[r²SCAN] Y5Sn13 in Immm, 119Sn Mössbauer spectrum: site-averaged isomer shift δIS (CaSnO3 or SnO2 reference) = 2.23 mm/s
[r²SCAN] Sr2NiSn2 in C2/m, 119Sn Mössbauer spectrum: site-averaged isomer shift δIS (CaSnO3 or SnO2 reference) = 1.97 mm/s
[r²SCAN] Sn5Ir4Ba2 in Cmcm, Mössbauer signal from 119Sn nuclei: site-averaged isomer shift δIS (CaSnO3 or SnO2 reference) = 1.75 mm/s
[r²SCAN] Sn4AgIr3Sr2 in P-4m2, Mössbauer signal from 119Sn nuclei: site-averaged isomer shift δIS (CaSnO3 or SnO2 reference) = 1.67 mm/s
[r²SCAN] Sn6Fe6Ti in P6/mmm, Mössbauer signal from 119Sn nuclei: site-averaged isomer shift δIS (CaSnO3 or SnO2 reference) = 1.74 mm/s
[r²SCAN] Sn6Nb6Tb in P6/mmm, Mössbauer signal from 119Sn nuclei: site-averaged isomer shift δIS (CaSnO3 or SnO2 reference) = 1.80 mm/s
[r²SCAN] Sn3ZnIr2Ba2 in Cm, Mössbauer signal from 119Sn nuclei: site-averaged isomer shift δIS (CaSnO3 or SnO2 reference) = 1.83 mm/s
[r²SCAN] Sn7NiY3 in Amm2, Mössbauer signal from 119Sn nuclei: site-averaged isomer shift δIS (CaSnO3 or SnO2 reference) = 2.16 mm/s
[r²SCAN] Sn2ZnPdSr in P4/nmm, Mössbauer signal from 119Sn nuclei: site-averaged isomer shift δIS (CaSnO3 or SnO2 reference) = 1.90 mm/s
[r²SCAN] Sn5La2Ca in Cmcm, Mössbauer signal from 119Sn nuclei: site-averaged isomer shift δIS (CaSnO3 or SnO2 reference) = 2.17 mm/s
[r²SCAN] Sn4GaPd3Ba2 in P-4m2, Mössbauer signal from 119Sn nuclei: site-averaged isomer shift δIS (CaSnO3 or SnO2 reference) = 1.98 mm/s
[r2SCAN+rVV10] Sn5AsTe4 in I4, Mössbauer signal from 119Sn nuclei: site-averaged isomer shift δIS (CaSnO3 or SnO2 reference) = 3.22 mm/s
[r²SCAN] Sn4Pd4Y3 in Immm, Mössbauer signal from 119Sn nuclei: site-averaged isomer shift δIS (CaSnO3 or SnO2 reference) = 1.74 mm/s
[r²SCAN] Sr2IrPt3Sn4 in P-4m2, 119Sn Mössbauer spectrum: site-averaged isomer shift δIS (CaSnO3 or SnO2 reference) = 1.65 mm/s
[r²SCAN] Sn2La3O in Pnma, Mössbauer signal from 119Sn nuclei: site-averaged isomer shift δIS (CaSnO3 or SnO2 reference) = 2.02 mm/s
[r²SCAN] Sn3Ta2Sc4C3 in C2/c, Mössbauer signal from 119Sn nuclei: site-averaged isomer shift δIS (CaSnO3 or SnO2 reference) = 2.10 mm/s
[r²SCAN] Ca2Au3ZnSn4 in P-4m2, 119Sn Mössbauer spectrum: site-averaged isomer shift δIS (CaSnO3 or SnO2 reference) = 1.94 mm/s
[r²SCAN] Ba2Ir2GaSn3 in Cm, 119Sn Mössbauer spectrum: site-averaged isomer shift δIS (CaSnO3 or SnO2 reference) = 1.87 mm/s
[r²SCAN] Sn6Ni4Sc in I-42m, Mössbauer signal from 119Sn nuclei: site-averaged isomer shift δIS (CaSnO3 or SnO2 reference) = 1.98 mm/s
[r²SCAN] LaRhAgSn2 in P4/nmm, 119Sn Mössbauer spectrum: site-averaged isomer shift δIS (CaSnO3 or SnO2 reference) = 1.73 mm/s
[r²SCAN] Sn4Au3NiLa2 in P-4m2, Mössbauer signal from 119Sn nuclei: site-averaged isomer shift δIS (CaSnO3 or SnO2 reference) = 1.86 mm/s
[r²SCAN] Sn2Ge2O7 in P-1, Mössbauer signal from 119Sn nuclei: site-averaged isomer shift δIS (CaSnO3 or SnO2 reference) = 1.91 mm/s
[r²SCAN] Sr5Ca2Sn3N2 in Cmmm, 119Sn Mössbauer spectrum: site-averaged isomer shift δIS (CaSnO3 or SnO2 reference) = 1.97 mm/s
[r²SCAN] Sn2PdRh in Pmc21, Mössbauer signal from 119Sn nuclei: site-averaged isomer shift δIS (CaSnO3 or SnO2 reference) = 1.82 mm/s
[r²SCAN] Sn2Co2YLaC in Cm, Mössbauer signal from 119Sn nuclei: site-averaged isomer shift δIS (CaSnO3 or SnO2 reference) = 1.80 mm/s
[r²SCAN] Sn3Ni12Fe in P4/mmm, Mössbauer signal from 119Sn nuclei: site-averaged isomer shift δIS (CaSnO3 or SnO2 reference) = 1.39 mm/s
[r²SCAN] Sn4ZnCu3Sr2 in P-4m2, Mössbauer signal from 119Sn nuclei: site-averaged isomer shift δIS (CaSnO3 or SnO2 reference) = 1.94 mm/s
[r2SCAN+rVV10] HgSn4Br8 in C2/m, 119Sn Mössbauer spectrum: site-averaged isomer shift δIS (CaSnO3 or SnO2 reference) = 3.87 mm/s
[r²SCAN] Sn8Fe7 in P2/m, Mössbauer signal from 119Sn nuclei: site-averaged isomer shift δIS (CaSnO3 or SnO2 reference) = 1.95 mm/s
[r²SCAN] CaAg6Sn6 in Immm, 119Sn Mössbauer spectrum: site-averaged isomer shift δIS (CaSnO3 or SnO2 reference) = 2.44 mm/s
[r²SCAN] ε-Sn2Au, Mössbauer signal from 119Sn nuclei: site-averaged isomer shift δIS (CaSnO3 or SnO2 reference) = 2.35 mm/s
[r²SCAN] Y2GaSn2 in C2/m, 119Sn Mössbauer spectrum: site-averaged isomer shift δIS (CaSnO3 or SnO2 reference) = 1.88 mm/s